Ni3RuGeSi (Pmn21) by PBE (remark: doubtful: it includes the strain energy of another functional's geometry) -> Ni₄GeSi–Ru₄GeSi mixing energy (Pmn21 endmembers as reference) -23.93 meV per atom